Computed values

r2SCAN+U run on K3UI2Cl6 in C2/m finished: nearest neighbours (U–Cl) = 2.53 Å, nearest neighbours (K–Cl) = 3.26 Å, nearest neighbours (K–I) = 3.37 Å
DFT-r2SCAN run on WCo2Ru in P4/mmm finished: sizes of spin moments (with spin-orbit coupling, Co) = 1.11 μB
DFT-r2SCAN run on cubic yttrium oxyfluoride in F-43m finished: mean Bader basin volume (Y) = 12.0 Å³, mean Bader basin volume (O) = 15.3 Å³, mean Bader basin volume (F) = 11.7 Å³
DFT-r2SCAN run on Sr2CaPd2Pt7 in R-3m finished: electrons per atom (filled shells, Pd 4d) = 9.4, band centre from the Fermi level (filled shells, Pd 4d) = -2.60 eV, electrons per atom (filled shells, Pt 5d) = 9.1, band centre from the Fermi level (filled shells, Pt 5d) = -3.19 eV
DFT-r2SCAN run on Hf2ZrNi in P4/mmm finished: plasma frequency = 4.00 eV, rms Fermi velocity = 3.64 ×10⁵ m/s, resistivity times mean free path = 12.0 ×10⁻¹⁶ Ω m², lowest plasma frequency = 3.84 eV, highest plasma frequency = 4.08 eV, resistivity times mean free path along best axis = 11.6 ×10⁻¹⁶ Ω m²
r2SCAN+rVV10 run on CaRe3(OH)3S4·3H2O in P-3 finished: electron density of states mass = 22 m_e, effective density of conduction states at 300 K = 2.6e+21 per cm³, distance to the next conduction band = 0.28 eV, hole mass = 12 m_e, hole density of states mass = 12 m_e, effective density of valence states at 300 K = 1e+21 per cm³
r2SCAN+U shifted to the HSE06 gap run on α-sodium manganese dioxide in C2/m finished: refractive index at long wavelengths = 1.95, electronic permittivity = 3.81, refractive index at 589 nm = 2.01, birefringence at long wavelengths = 0.378, birefringence at 589 nm = 0.423, Abbe number = 24
DFT-r2SCAN run on Ac2AgIrO8 in P-1 finished: plasma frequency = 0.26 eV, rms Fermi velocity = 0.88 ×10⁵ m/s, resistivity times mean free path = 740 ×10⁻¹⁶ Ω m², lowest plasma frequency = 0.16 eV, highest plasma frequency = 0.34 eV, resistivity times mean free path along best axis = 412 ×10⁻¹⁶ Ω m²
DFT-r2SCAN run on ZnBeS2 in Pmn2_1 finished: nearest neighbours (Be–S) = 2.10 Å, nearest neighbours (Zn–S) = 2.30 Å
r2SCAN+rVV10 run on C14H20N4S in P2_1 finished: electron density of states mass = 9.6 m_e, effective density of conduction states at 300 K = 7.5e+20 per cm³, distance to the next conduction band = 0.00 eV, hole mass = 11 m_e, hole density of states mass = 12 m_e, effective density of valence states at 300 K = 1.1e+21 per cm³
r2SCAN+U run on LiMn(PO4)F in P-1 finished: distance to the next valence band of its spin = 0.39 eV
DFT-r2SCAN run on Y9Pt13 in C2/m finished: mean Bader basin volume (Y) = 14.3 Å³, mean Bader basin volume (Pt) = 24.4 Å³
DFT-r2SCAN run on aluminum arsenate in I-4 finished: elastic constant (C16) = -0.6 GPa
DFT-r2SCAN run on monoclinic double perovskite Sr2HoTaO6 finished: volume = 14.0 Å³/atom
DFT-r2SCAN run on hafnium pyroarsenate in P2_1/c finished: hole mass (at 3° from the normal to the ab plane) = 21 m_e
r2SCAN+rVV10 run on CuIn3Se5 in P1 finished: electron density of states mass = 0.10 m_e, effective density of conduction states at 300 K = 8.4e+17 per cm³, distance to the next conduction band = 2.40 eV, hole mass = 0.83 m_e, hole density of states mass = 1.3 m_e, effective density of valence states at 300 K = 3.7e+19 per cm³
r2SCAN+rVV10 run on C14H18CuN4O14 in P-1 finished: mean Bader basin volume (N) = 9.1 Å³, mean Bader basin volume (H) = 3.9 Å³, mean Bader basin volume (Cu) = 9.6 Å³, mean Bader basin volume (C) = 8.8 Å³, mean Bader basin volume (O) = 16.2 Å³
DFT-r2SCAN run on LaAg2In in Fm-3m finished: mean Bader basin volume (La) = 21.8 Å³, mean Bader basin volume (Ag) = 23.4 Å³, mean Bader basin volume (In) = 24.7 Å³
DFT-r2SCAN run on EuTaO4 in P2/c finished: bulk over shear modulus = 2.09, longitudinal sound speed = 5.37 km/s, transverse sound speed = 2.90 km/s, mean sound speed = 3.24 km/s, Debye temperature = 413 K, minimum lattice thermal conductivity = 1.1 W/(m K)
DFT-r2SCAN run on CaPtGa3 in I4mm finished: permittivity at 633 nm (ε1) = -16, permittivity at 633 nm (ε2) = 20
DFT-r2SCAN run on Li4MgPt2Zn in P-4m2 finished: unscreened plasma energy of free electrons = 5.27 eV, least unscreened plasma energy over polarisations = 5.01 eV, lowest plasmon = 7.02 eV, plasmonic quality −ε1/ε2 at 633 nm = 1.1, sunlight absorbed by an opaque piece = 28 %, daylight through a 10 nm film = 35 %
DFT-r2SCAN run on Ta2ZnAl3 in P6_3/mmc finished: volume = 15.2 Å³/atom
DFT-r2SCAN run on NbNi15Ge4 in P4/mmm finished: electrons per atom (filled shells, Ge 4p) = 3.1, band centre from the Fermi level (filled shells, Ge 4p) = -5.08 eV
DFT-r2SCAN run on Ca2FeIr4Ge3 in P-4m2 finished: log moment slope with log volume = 0.61, hydrostatic bulk modulus = 150 GPa
DFT-r2SCAN run on Ti5NbBi2 in I4/mmm finished: plasma frequency = 2.18 eV, rms Fermi velocity = 1.95 ×10⁵ m/s, resistivity times mean free path = 22.1 ×10⁻¹⁶ Ω m², lowest plasma frequency = 1.87 eV, highest plasma frequency = 2.70 eV, resistivity times mean free path along best axis = 15.6 ×10⁻¹⁶ Ω m²
r2SCAN+U run on Li4FeW3O12 in P2 finished: net moment = 0.20 μB/atom
r2SCAN+rVV10 shifted to the HSE06 gap run on TlSnBrF2 in P2_1/m finished: refractive index at 589 nm (along b) = 2.12, refractive index at 589 nm (at 47° from c) = 2.13, refractive index at 589 nm (at 36° from a) = 2.27
DFT-r2SCAN run on SrCu4Sn12 in Im-3 finished: colour CIELAB (L*) = 89, colour CIELAB (a*) = 0.00, colour CIELAB (b*) = 3, colour CIELAB (C*) = 3
DFT-r2SCAN run on hexagonal yttrium fluorosulfide finished: distance to the next valence band = 0.00 eV
DFT-HSE06 run on ScMgZnAl in F-43m finished: calculated band gap = 0.00 eV
r2SCAN+rVV10 run on Rb3K3Te2S4 in P-62m finished: volume = 35.9 Å³/atom
r2SCAN+rVV10 run on NaSn2Sb2 in R-3m finished: mean Bader basin volume (Na) = 10.7 Å³, mean Bader basin volume (Sn) = 27.6 Å³, mean Bader basin volume (Sb) = 42.6 Å³